Computed values

Formula; System; Functional; Remark; Result
beta-trisilicon tetranitride; Pb(Si), charge 0, atom: N with 2 Si at 1.69 Å and 1 Pb at 2.04 Å, 2.0 Å from the defect; PBEsol ΔSCF on r2SCAN geometries; such values missed their lab check; "N 1s binding energy shift with respect to the corresponding site in the pristine bulk -0.43 eV; N 1s XPS chemical shift vs. the mean of all nitrogen sites in the defect-free crystal -0.34 eV"
dried amorphous SiO2, with strained, exposed Si and 1.4 free OH per nm²; "N atom (bonded to 3 C; one of 2 alike) of intact adsorbed 1,3-dimethylimidazol-2-ylidene, coverage 0.69 per nm²"; r2SCAN ΔSCF on r2SCAN+rVV10 geometries; "not checked against measurements; one small patch, and a learned potential made the glass; the surface is metastable, as it has a lower form"; "core-level N 1s binding-energy shift (relative to N bonded to 3 C in gaseous IMe) 1.66 eV; initial-state part of the N 1s shift (relative to N bonded to 3 C in gaseous IMe) 2.45 eV; final-state (screening) part of the N 1s shift (relative to N bonded to 3 C in gaseous IMe) -0.79 eV"
OH-terminated m-HfO₂(1̄11) (terminal OH: 2.3 nm⁻², bridging OH: 2.3 nm⁻²); "N atom (bonded to 2 C and Zr; one of 2 alike) of intact adsorbed Zr(NMe2)4, at a coverage of 0.76/nm²"; PBEsol ΔSCF on r2SCAN+rVV10 geometries; "not checked against measurements; at best metastable, as a reacted form is lower"; N 1s core-level shift relative to N bonded to 2 C and Zr in gas-phase Zr(NMe2)4 -0.17 eV
bare Rh(111) surface; "N atom (bonded to 2 C and Ta, and to Rh of the surface; one of 3 alike) of intact adsorbed Ta(NMe2)5, at a coverage of 1.01/nm²"; r2SCAN ΔSCF on r2SCAN+rVV10 geometries; "not checked against measurements; at best metastable, as a reacted form is lower"; "core-level N 1s binding-energy shift (relative to N bonded to 2 C and Ta in gaseous Ta(NMe2)5, 1.45, 1.45 and 2.04 Å from its heavy neighbours, after adding the adsorbate-free surface's work function) 0.71 eV; initial-state part of the N 1s shift (relative to N bonded to 2 C and Ta in gaseous Ta(NMe2)5, 1.45, 1.45 and 2.04 Å from its heavy neighbours, after adding the adsorbate-free surface's work function) 3.01 eV; final-state (screening) part of the N 1s shift (relative to N bonded to 2 C and Ta in gaseous Ta(NMe2)5, 1.45, 1.45 and 2.04 Å from its heavy neighbours, after adding the adsorbate-free surface's work function) -2.30 eV"
Ru(0001) surface with a monolayer of hydrogen adsorbed at fcc hollow sites; "N atom (in C10H31N5Ta, which has no bond to the surface; bonded to H, 2 C and Ta) of reacted Ta(NMe2)5 (turned into C10H31N5Ta (with H from the slab, with no bond to the surface)), at a coverage of 0.99/nm²"; r2SCAN ΔSCF on r2SCAN+rVV10 geometries; "not checked against measurements; other products may be lower; the hole is probably overscreened in this small cell; a charge-transfer final state, so the main line may lie higher"; "N 1s CLS vs. the average over distinct N sites bonded to 2 C and Ta in gaseous pentakis(dimethylamido)tantalum(V), aligned to the vacuum level by adding the adsorbate-free slab's work function 2.94 eV; final-state (screening) part of the N 1s shift (relative to N bonded to 2 C and Ta in gaseous Ta(NMe2)5, the mean over its unlike such atoms, after adding the adsorbate-free surface's work function) -0.99 eV"
adsorbate-free Si(100) with buckled Si-Si dimers in a p(2×2) arrangement; "N atom (in C2H6N; bonded to 2 C, and to Si of the surface) of the adsorbed product of the step HfCp(NMe2)3 → Hf(C5H5)(NMe2)2* + NMe2*, at a coverage of 0.85/nm²"; PBEsol ΔSCF on r2SCAN+rVV10 geometries; "not checked against measurements; the product may have lower forms"; N 1s core-level shift (CLS) from the N site with 2 C and one Hf as bonded neighbors in gas-phase Hf(C5H5)(NMe2)3 0.03 eV